At the rSCAN level, a two-dimensional crystal of WSSe (remark: doubtful) shows an ionization energy of 6.07 eV.
At the HSE06@PBE level, a two-dimensional crystal of In4Se3S (+2% biaxial strain in its plane) (remark: doubtful) shows an ionization energy of 6.31 eV.
According to revTPSS, a two-dimensional crystal of Ga2SeS (remark: doubtful) has an ionization energy of 6.01 eV.
At the DFT (PBEsol) level, a two-dimensional crystal of MnP2GeS6 shows an ionization energy of 5.35 eV.
According to optB88-vdW, a sheet of SnPtSe4 (+2% biaxial strain in its plane) has an ionization energy of 5.91 eV.
According to HSE06@PBE, a two-dimensional crystal of PbSe (lead selenide) (+2.4% biaxial strain in its plane) has an ionization energy of 4.90 eV.
According to HSE06@PBE, a sheet of Bi2Se2Te (-1.6% biaxial strain in its plane) has an ionization energy of 6.05 eV.
According to DFT (PBE), a two-dimensional crystal of Bi2Sb2SeTe5 (remark: doubtful) has an ionization energy of 5.26 eV.
At the DFT (PBE) level, a two-dimensional crystal of W2Se3Te (remark: doubtful) shows an ionization energy of 4.75 eV.
At the HSE06@PBE level, a two-dimensional crystal of SnMg2Se6O (remark: doubtful) shows an ionization energy of 6.75 eV.
According to HSE03, a two-dimensional crystal of PtSnS3Se (remark: doubtful) has an ionization energy of 6.76 eV.
At the r2SCAN meta-GGA level, a sheet of ZrS2 (on the lattice of SnS2) shows an ionization energy of 6.83 eV.
According to PBE+SOC, a two-dimensional crystal of Ge2SSe3 (on the lattice of Sn2SSe3) (remark: doubtful) has an ionization energy of 6.28 eV.
At the DFT (PBE) level, a sheet of ZrPtS2Se2 (remark: doubtful) shows an ionization energy of 5.72 eV.
According to PBE0@PBE, a two-dimensional crystal of SiPH6F (remark: doubtful) has an ionization energy of 8.66 eV.
At the r2SCAN meta-GGA level, a two-dimensional crystal of Bi2SeTe2 (+2% uniaxial strain in its plane, at right angles to a shortest lattice vector, other dimensions held) (remark: doubtful) shows an ionization energy of 6.23 eV.
According to r2SCAN meta-GGA, a two-dimensional crystal of Mo2SSe3 (+1.6% uniaxial strain along a shortest lattice vector) (remark: doubtful) has an ionization energy of 5.50 eV.
At the DFT (PBEsol) level, a two-dimensional crystal of AlInO3 (on the lattice of GaAlO3) (remark: doubtful) shows an ionization energy of 8.50 eV.
According to DFT (PBE), a two-dimensional crystal of Ga2Sb2S3Te3 (remark: doubtful) has an ionization energy of 4.85 eV.
At the MS2 level, a two-dimensional crystal of MoSe2 (molybdenum diselenide) shows an ionization energy of 5.48 eV.
According to rSCAN, a two-dimensional crystal of MoWS4 has an ionization energy of 6.09 eV.
According to DFT (PBEsol), a sheet of PbI2 has an ionization energy of 6.32 eV.
According to HSE06 hybrid DFT, a sheet of NiClBr (remark: doubtful) has an ionization energy of 7.07 eV.
According to HSEsol, a two-dimensional crystal of Al2SeS has an ionization energy of 6.59 eV.
According to LAK, a two-dimensional crystal of TiZr2S3Se3 has an ionization energy of 6.22 eV.
At the r2SCAN meta-GGA level, a two-dimensional crystal of HfS2 (hafnium disulfide) (+1.5% biaxial strain in its plane) shows an ionization energy of 6.85 eV.
At the HSE03 level, a sheet of PbHgSe2 (remark: doubtful) shows an ionization energy of 6.29 eV.
According to r2SCAN meta-GGA, a sheet of GaSBr has an ionization energy of 6.54 eV.
According to DFT (PBEsol), a two-dimensional crystal of CdPbBr4 has an ionization energy of 6.68 eV.
According to DFT (PBEsol), a two-dimensional crystal of MoTeSe has an ionization energy of 5.05 eV.
According to DFT (PBE), a two-dimensional crystal of GeS (germanium monosulfide) (on the lattice of GeSe) has an ionization energy of 5.24 eV.
According to HSE06@PBE, a two-dimensional crystal of ZnHgCl4 (+1.5% uniaxial strain in its plane, at right angles to a shortest lattice vector) has an ionization energy of 8.48 eV.